compound & space group & system & theory & remark & result \\
\hline
metallic silver & Fm-3m & substitutional Sb on the Ag site at the (111) intrinsic stacking fault & r2SCAN (VASP) & this method missed its lab check & change in the fault energy per 1% of sites (estimated for a dilute random solution) -3.1 mJ/m² \\
aluminum monophosphide & F-43m & substitutional Bi on the P site at the (111) intrinsic stacking fault, q = 0 & r2SCAN (VASP) & not checked against measurements; no larger than its uncertainty & change in the fault energy per 1% of sites (of the P sites, estimated for a dilute random solution) -0.2 mJ/m² \\
indium monoantimonide & F-43m & substitutional B on the In site at the (111) intrinsic stacking fault, q = 0 & r2SCAN (VASP) & not checked against measurements; the reference site may not be converged; no larger than its uncertainty & change in the fault energy per 1% of sites (of the In sites, estimated for a dilute random solution) 0.3 mJ/m² \\
iridium & Fm-3m & Cr_Ir at the (111) CTB & r2SCAN meta-GGA & this method missed its lab check & change in the fault energy per 1% of sites (estimated for a dilute random solution) -5.3 mJ/m² \\
aluminium & Fm-3m & substitutional Mo on the Al site at the (111) intrinsic stacking fault & r2SCAN (VASP) & this method missed its lab check; the reference site may not be converged; no larger than its uncertainty & change in the fault energy per 1% of sites (estimated for a dilute random solution) -1.9 mJ/m² \\
platinum & Fm-3m & substitutional Ir on the Pt site at the (111) intrinsic stacking fault & r2SCAN meta-GGA & this method missed its lab check & change in the fault energy per 1% of sites (estimated for a dilute random solution) 0.6 mJ/m² \\
rhenium & P63/mmc & gallium on a rhenium site at an I2-type (0001) stacking fault & r2SCAN meta-GGA & this method missed its lab check; the reference site may not be converged & change in the fault energy per 1% of sites (estimated for a dilute random solution) 13.7 mJ/m² \\
gallium monoarsenide & F-43m & B_Ga at the (111) extrinsic stacking fault, q = 0 & r2SCAN (VASP) & not checked against measurements; no larger than its uncertainty & change in the fault energy per 1% of sites (of the Ga sites, estimated for a dilute random solution) 0.0 mJ/m² \\
copper & Fm-3m & substitutional Ta on the Cu site at the (111) intrinsic stacking fault & r2SCAN meta-GGA & this method missed its lab check & change in the fault energy per 1% of sites (estimated for a dilute random solution) -0.3 mJ/m² \\
zirconium & P63/mmc & zinc on a zirconium site at an I2-type (0001) stacking fault & r2SCAN meta-GGA & this method missed its lab check & change in the fault energy per 1% of sites (estimated for a dilute random solution) -10.0 mJ/m² \\
Ru & Fm-3m & In on Ru's site at the coherent twin boundary on (111) & r2SCAN meta-GGA & this method missed its lab check; the reference site may not be converged & change in the fault energy per 1% of sites (estimated for a dilute random solution) 16.4 mJ/m² \\
elemental rhodium & Fm-3m & substitutional Pd on the Rh site at the (111) intrinsic stacking fault & r2SCAN meta-GGA & this method missed its lab check & change in the fault energy per 1% of sites (estimated for a dilute random solution) -1.1 mJ/m² \\